* 2H-WSe₂, Re_W-Hᵢ complex, 2H phase, at the experimental lattice parameters, q = 0: r²SCAN (remark: such values missed their lab check, which had only other elements) initial-state Se 3d binding-energy shift from the perfect crystal (mean over 4 atoms 2.2 Å from the defect's centre) -0.02 eV, initial-state W 4f binding-energy shift from the perfect crystal (mean over 2 atoms 2.6 Å from the defect's centre) 0.13 eV, initial-state W 4f binding-energy shift from the perfect crystal (mean over 2 atoms 3.4 Å from the defect's centre) 0.08 eV, initial-state Se 3d binding-energy shift from the perfect crystal (mean over 2 atoms 3.4 Å from the defect's centre) 0.02 eV, initial-state Se 3d binding-energy shift from the perfect crystal (mean over 2 atoms 3.5 Å from the defect's centre) 0.16 eV, initial-state W 4f binding-energy shift from the perfect crystal (mean over 2 atoms 4.1 Å from the defect's centre) -0.01 eV